Calculations on a C atom (bonded to 3 H and C; 2.3 Å above the adsorbate-free surface's top heavy atom) of intact adsorbed GaEt3 on (101)-oriented α-cristobalite SiO₂ with a single-silanol surface concentration of 4.9 × 10¹⁴ cm⁻² (coverage 0.61 × 10¹⁴ cm⁻²) with r²SCAN+rVV10 yield a shortest C-H bond distance of 1.09 angstrom, a maximum bond distance r_max(C–H) of 1.10 angstrom and a bond distance R(C–C) of 1.53 angstrom.